First-principles data

According to HSE, a (10-10)-oriented surface of hexagonal NbCoP [No. 189] (10.4 Å film) has a density of states within about 0.2 eV of the Fermi level of 0.549 states/eV per atom.

According to HSE06+D3(BJ), monoclinic Sn₂Ge₂SSe₇ [No. 6] has a calculated widest gap near the Fermi level of 0.741 eV and a calculated gap between filled and empty levels of 0.741 eV.

According to GGA-PBEsol, Pd5AgSn3 [P63/mcm] has a density of states within about 0.4 eV of the Fermi level of 0.344 states/eV per atom.

According to GGA-PBEsol, tetragonal MgMo₂Ni₂Rh [No. 107] has a volume of 13.5 Å³/atom.